r2SCAN meta-GGA gives V₄ZnGaC₂ (P6̄m2) a λ_dip (reflectance) of 410 nm and a dip reflectance of 46 %.